DFT results

- 4H-SiC (space group No. 186), N$_{\mathrm{i}}$ defect, 4H polytype, charge -1, C1 symmetry, local vibrational mode: the 2nd highest of 2: RPBE at r2SCAN's lattice (remark: may lie within the host's longitudinal optical band) harmonic wavenumber 971 cm^-1
- α-cristobalite SiO$_{2}$(101) slab bearing 4.9 single silanols (≡Si-OH) per square nanometer of surface, band of the skeletal bend at CH bonded to two C (the lower in wavenumber of 2 such; one mode per cell) at the reacting site after the step O-H* + SiPh(OMe)3 → O-SiPh(OMe)2* + MeOH, slab model with a cell area of 1.6 nm²: PBEsol (remark: such values missed their lab check in r2SCAN+rVV10; the product may have lower forms) harmonic wavenumber 606 cm^-1
- gaseous MoSF, name: fluorosulfidomolybdenum: ωB97X-D3(BJ) mode 1 harmonic frequency (3 modes sorted low to high) 124 cm^-1, mode 2 harmonic frequency (3 modes sorted low to high) 580 cm^-1, mode 3 harmonic frequency (3 modes sorted low to high) 646 cm^-1
- Si(100)-(2×1) with coadsorbed NH$_{2}$ and H (one pair per dimer, all NH$_{2}$ along one edge of the dimer row), band of the symmetric N-H stretch of NH2 bonded to Si (the higher in wavenumber of 2 such; one mode per cell) at the reacting site after the step N-H* + MoO2Cl2 → N-MoO2Cl* + HCl, slab model with a cell area of 1.2 nm²: r2SCAN+rVV10 (remark: the product may have lower forms) harmonic wavenumber 3496 cm^-1, anharmonicity-corrected wavenumber (Morse model) 3337 cm^-1, harmonic wavenumber after deuteration (H → D) 2526 cm^-1